Simulation summary

| formula | symmetry | system | method | remark | result |
|---|---|---|---|---|---|
| lithium cerium copper arsenide (LiCeCu2As2) | P-3m1 | - | DFT-r2SCAN | the magnetic order is undecided | net magnetic moment μ 0.2 μ_B/atom |
| potassium silicide (K2Si) | R-3m | (20-25)-oriented surface | r²SCAN+rVV10 | - | γ_surf 0.3 J/m^2 |
| yttrium sulfide (Y4S3) | Cmmm | - | DFT-r2SCAN | - | specific surface energy of the easiest face in its most favourable termination 0.66 J/m^2; work function of the most stable termination of the lowest-energy surface 2.63 eV |
| intermetallic Ca2NiGa | R3m | - | DFT-r2SCAN | - | shear modulus of elasticity 7 GPa; Young's modulus 18 GPa |
| barium palladium antimonide (Ba2Pd9Sb3) | C2/c | - | DFT-r2SCAN | - | B0 81 GPa |
| silver zinc gallium sulfide (AgZn2GaS4) | I-42m | - | DFT-r2SCAN | - | shallow-donor binding energy in the hydrogenic effective-mass approximation 35.5 meV; donor Bohr radius 22.9 Å; total (electronic + ionic) dielectric constant ε0 for screening of a point charge 8.8 |
| Zn7Cd8NbSi16P32 | I-4 | - | DFT-r2SCAN | - | average volume per atom 20 Å³ per atom |
| (150) V3SiC surface | Cmcm | - | r²SCAN+rVV10 | - | γ_surf 2.7 J/m^2 |
| Zr7TiPd16Ga8 | Fm-3m | - | DFT-r2SCAN | - | ΔHf -0.7 eV/atom |
| double perovskite IrMgGd2O6 | - | - | DFT-r2SCAN | - | ΔHf -2.8 eV/atom |
| indium tantalum oxide (In3TaO7) | P-1 | - | a search for surface states (r²SCAN) | the crystal distorts in a learned potential | calculated in-gap extent of unoccupied surface states below the bulk CBM 0.00 eV; calculated intrusion of filled surface bands into the bulk gap 0.21 eV; calculated energy range of the band gap covered by surface states 0.21 eV |
| Hf3MnRu4 | P4/mmm | - | DFT-r2SCAN | - | average energy of a set of vacancies 2.44 eV |